Calculated properties

crystal & space group & case & method & remark & result \\
\hline
Hf atom dissolved interstitially in amorphous Si₃N₄ & - & averaged over the lowest-energy site in each cell & DD-PBE0 on r2SCAN geometries & not checked against measurements; a learned potential made the glass; the guest binds to a flaw of the glass in some cells & trap level Et − Ev (+4/+2) 1.69 eV; trap level Et − Ev (+2/0) 2.08 eV \\
2H-WS2 (P63/mmc) with I on 2.08% of the S sites (7.7×10²⁰ cm⁻³) & - & bulk layered crystal, periodic array of neutral dopants, at the undoped r2SCAN+rVV10 lattice, no spin-orbit coupling & LAK on r2SCAN+rVV10 geometries & not checked against measurements; its carriers are neither clearly free nor bound & undoped-host energy of the conduction valley 0.25 of the way from K toward H, measured from the CBM 0.163 eV; Δ(E_valley − E_CBM) on doping for the conduction valley at fraction 0.25 from K toward H 0.117 eV \\
GaN & P63mc & recoiling N atom, wurtzite structure, bonded to 4 Ga, 192-atom cell at 0 K, kicked about 3° off the line of one of its bonds, towards that neighbour, 3° from pointing at a bonded neighbour, 71° from the c axis, on a line that passes 0.1 Å from the Ga atom 1.9 Å ahead, one trajectory after a recoil of 29.7 eV & r2SCAN molecular dynamics & - & instantaneous KE of the primary recoil (t = 2.78 fs) 23.32 eV; instantaneous KE of the primary recoil (t = 3.92 fs) 14.03 eV; instantaneous KE of the primary recoil (t = 5.14 fs) 2.95 eV; instantaneous KE of the primary recoil (t = 8.18 fs) 9.74 eV; instantaneous KE of the primary recoil (t = 11.39 fs) 15.64 eV; instantaneous KE of the primary recoil (t = 17.54 fs) 13.47 eV \\
amorphous indium zinc oxide with an atomic In:Zn ratio of 2:1 & - & Zn atom (bonded to 4 O at 1.93 to 2.08 Å), quenched sample no. 6, free of defects & HSE06 on r2SCAN geometries & such values missed their lab check; a learned potential made the glass & electric quadrupole interaction constant C_Q(⁶⁷Zn) -23.4 MHz \\